First-principles data

Calculations on the reaction IrCp(CO)2* → IrCp(CO)* + CO* on Ir(211) precovered with 1.6 (Cp) per nm² (simulation cell of 1.82 nm² in the surface plane) with rev-vdW-DF2 (remark: this method missed its lab check on clean surfaces' barriers) yield an ETS − EIS, with the adsorbed reactant as initial state of 0.04 eV, a transition-state energy referenced to the vapor-phase reactant of -4.56 eV and a transition-state destabilisation relative to the clean surface, both energies referenced to the gas (positive = less stable) of 0.27 eV.
With rev-vdW-DF2, we obtain for the reaction Rh(EtCp)(chd)* → Rh(cyclo[C(CHCH3)CHCHCHCH])(chd)* + H* on Rh(211) precovered with 7.9 O per nm² (1.78 nm² cell, chd: 1,3-cyclohexadiene) (remark: this method missed its lab check on clean surfaces' barriers; the layer rearranges into a higher form than its reference, and a lower one may exist; an adsorbate's ring lies on the surface, and has nearly left its metal) an ETS − EIS, with the adsorbed reactant as initial state of 0.73 eV.